Computed values

Crystal & Symmetry & experiment & Functional & Static dielectric constant \\
\hline
CaGeS$_2$ & Pmc2$_1$ & - & r2SCAN & 28.7 \\
Ba$_3$Al$_3$P$_5$ & R$\bar{3}$c & - & r²SCAN and r²SCAN+rVV10 & 15.5 \\
fluoborite (Mg$_3$(BO$_3$)F$_3$) & - & - & r2SCAN & 5.5 \\
KPrSiSe$_4$ & P2$_1$ & - & r²SCAN and r²SCAN+rVV10 & 9.8 \\
CaZnSi$_2$N$_4$ & I$\bar{4}$ & - & r2SCAN & 12.0 \\
CaBi$_2$MnO$_6$ & R3 & - & r²SCAN+U and HSE06 & 37.7 \\
BaErAgS$_3$ & C2/m & - & r2SCAN & 16.4 \\
MoO(P$_2$O$_7$) & C2/m & - & r²SCAN and r²SCAN+rVV10 & 11.7 \\
CuFeP$_2$O$_7$ & P1 & - & PBEsol+U & 13.8 \\
orthoferrite SmFeO3 & Pnma & - & r²SCAN+U and HSE06 & 23.9 \\
orthorhombic BiSbSe$_3$ & Pnma & - & r²SCAN and r²SCAN+rVV10 & 73.3 \\
Pb2(C2O4)Cl2 & C2/m & - & r2SCAN & 31.6 \\
BiAl2S4 & No. 126 & - & r2SCAN & 13.1 \\
BiB2O4(OH) & P31 & - & r2SCAN & 19.8 \\
Lu2ZnO4 & C2/m & - & r2SCAN & 14.5 \\
Sr$_4$BiNTe & I4mm & - & r²SCAN and r²SCAN+rVV10 & 17.5 \\
KAlH$_4$ & Pnma & - & r2SCAN & 7.5 \\
CaCd$_2$As$_2$ & P$\bar{3}$m1 & - & r2SCAN & 21.7 \\
Ca$_3$SbN & Pm$\bar{3}$m & - & r2SCAN & 23.1 \\
rhombohedral perovskite PrAlO$_3$ & - & static permittivity = 23.2 (at microwave frequency) & r2SCAN & 23.6 \\
YCuSe$_2$ & P3m1 & - & r2SCAN & 14.9 \\
gehlenite (Ca$_2$Al$_2$SiO$_7$) & - & static permittivity = 8.2 (gehlenite, 298 K, at 1 MHz) & r2SCAN & 8.8 \\
Mg$_2$ZnCrN$_4$ & I$\bar{4}$2m & - & r2SCAN & 14.0 \\
Sr$_2$MnAs$_2$ & Cmc2$_1$ & - & r²SCAN+rVV10 and HSE06 & 13.9 \\